DFT results

r2SCAN+rVV10 gives AlSe (#194) an a-axis lattice thermal conductivity at 300 K (r2SCAN, phonon BTE) of 35.22 W/(m K), a BTE-calculated b-direction phonon thermal conductivity κ_ph at 300 K in r2SCAN of 35.22 W/(m K), a c-axis κ_lat at 300 K from first-principles Boltzmann transport (r²SCAN) of 2.00 W/(m K), a phonon MFP at 50% of cumulative κ_L at 300 K from the Boltzmann transport equation with r2SCAN of 99.9 nm, a lattice contribution to the thermal conductivity at 300 K (directional average, single isotope per element, r2SCAN + BTE) of 27.61 W/(m K) and a r2SCAN BTE 4ph share of heat-carrying phonon scattering at T = 300 K of 10.4 %.

r2SCAN+rVV10 predicts that WSeS (#164) has an a-axis lattice thermal conductivity at 300 K (r2SCAN, phonon BTE) of 80.74 W/(m K), a BTE-calculated b-direction phonon thermal conductivity κ_ph at 300 K in r2SCAN of 80.74 W/(m K), a c-axis κ_lat at 300 K from first-principles Boltzmann transport (r²SCAN) of 1.94 W/(m K), a phonon MFP at 50% of cumulative κ_L at 300 K from the Boltzmann transport equation with r2SCAN of 198.7 nm, a lattice contribution to the thermal conductivity at 300 K (directional average, single isotope per element, r2SCAN + BTE) of 58.88 W/(m K) and a r2SCAN BTE 4ph share of heat-carrying phonon scattering at T = 300 K of 2.6 %.

r²SCAN predicts that Na2AuP (#63) has an a-axis lattice thermal conductivity at 300 K (r2SCAN, phonon BTE) of 1.36 W/(m K), a BTE-calculated b-direction phonon thermal conductivity κ_ph at 300 K in r2SCAN of 1.18 W/(m K), a c-axis κ_lat at 300 K from first-principles Boltzmann transport (r²SCAN) of 1.41 W/(m K), a phonon MFP at 50% of cumulative κ_L at 300 K from the Boltzmann transport equation with r2SCAN of 4.9 nm, a lattice contribution to the thermal conductivity at 300 K (directional average, single isotope per element, r2SCAN + BTE) of 1.32 W/(m K) and a r2SCAN BTE 4ph share of heat-carrying phonon scattering at T = 300 K of 21.0 %.

r2SCAN+rVV10 predicts that La3InS6 (#148) has an a-axis lattice thermal conductivity at 300 K (r2SCAN, phonon BTE) of 2.72 W/(m K), a BTE-calculated b-direction phonon thermal conductivity κ_ph at 300 K in r2SCAN of 2.72 W/(m K), a c-axis κ_lat at 300 K from first-principles Boltzmann transport (r²SCAN) of 1.87 W/(m K), a phonon MFP at 50% of cumulative κ_L at 300 K from the Boltzmann transport equation with r2SCAN of 49.3 nm, a lattice contribution to the thermal conductivity at 300 K (directional average, single isotope per element, r2SCAN + BTE) of 2.44 W/(m K) and a r2SCAN BTE 4ph share of heat-carrying phonon scattering at T = 300 K of 5.4 %.

r²SCAN gives CaGa10O16 (R3m) an a-axis lattice thermal conductivity at 300 K (r2SCAN, phonon BTE) of 3.97 W/(m K), a BTE-calculated b-direction phonon thermal conductivity κ_ph at 300 K in r2SCAN of 3.97 W/(m K), a c-axis κ_lat at 300 K from first-principles Boltzmann transport (r²SCAN) of 5.55 W/(m K), a phonon MFP at 50% of cumulative κ_L at 300 K from the Boltzmann transport equation with r2SCAN of 32.3 nm, a lattice contribution to the thermal conductivity at 300 K (directional average, single isotope per element, r2SCAN + BTE) of 4.51 W/(m K) and a r2SCAN BTE 4ph share of heat-carrying phonon scattering at T = 300 K of 8.5 %.

r²SCAN predicts that Ruddlesden-Popper Ba2ZrO4 has an a-axis lattice thermal conductivity at 300 K (r2SCAN, phonon BTE) of 3.92 W/(m K), a BTE-calculated b-direction phonon thermal conductivity κ_ph at 300 K in r2SCAN of 3.92 W/(m K), a c-axis κ_lat at 300 K from first-principles Boltzmann transport (r²SCAN) of 3.03 W/(m K), a phonon MFP at 50% of cumulative κ_L at 300 K from the Boltzmann transport equation with r2SCAN of 12.0 nm, a lattice contribution to the thermal conductivity at 300 K (directional average, single isotope per element, r2SCAN + BTE) of 3.64 W/(m K) and a r2SCAN BTE 4ph share of heat-carrying phonon scattering at T = 300 K of 18.5 %.

r2SCAN+rVV10 gives CaSb4Te7 (#164) an a-axis lattice thermal conductivity at 300 K (r2SCAN, phonon BTE) of 1.91 W/(m K), a BTE-calculated b-direction phonon thermal conductivity κ_ph at 300 K in r2SCAN of 1.91 W/(m K), a c-axis κ_lat at 300 K from first-principles Boltzmann transport (r²SCAN) of 0.49 W/(m K), a phonon MFP at 50% of cumulative κ_L at 300 K from the Boltzmann transport equation with r2SCAN of 11.5 nm, a lattice contribution to the thermal conductivity at 300 K (directional average, single isotope per element, r2SCAN + BTE) of 1.44 W/(m K) and a r2SCAN BTE 4ph share of heat-carrying phonon scattering at T = 300 K of 9.0 %.

r²SCAN predicts that Be2SnGeSb4 (#82) has an a-axis lattice thermal conductivity at 300 K (r2SCAN, phonon BTE) of 23.28 W/(m K), a BTE-calculated b-direction phonon thermal conductivity κ_ph at 300 K in r2SCAN of 23.28 W/(m K), a c-axis κ_lat at 300 K from first-principles Boltzmann transport (r²SCAN) of 21.34 W/(m K), a phonon MFP at 50% of cumulative κ_L at 300 K from the Boltzmann transport equation with r2SCAN of 430.6 nm, a lattice contribution to the thermal conductivity at 300 K (directional average, single isotope per element, r2SCAN + BTE) of 23.37 W/(m K) and a r2SCAN BTE 4ph share of heat-carrying phonon scattering at T = 300 K of 6.7 %.